First-principles data

| Crystal | Case | Method | Remark | Change in adsorption energy from the clean surface (positive if weaker) [eV] |
|---|---|---|---|---|
| HCOOH* on O-precovered Ru(10-15), 8.9 O nm⁻² | slab area 1.35 × 10⁻¹⁴ cm² per cell | RPBE//rev-vdW-DF2 | the same calculation in rev-vdW-DF2 missed its lab check on clean surfaces; an adsorbed state may be short-lived; the search may have missed a lower arrangement of the layer | 0.27 |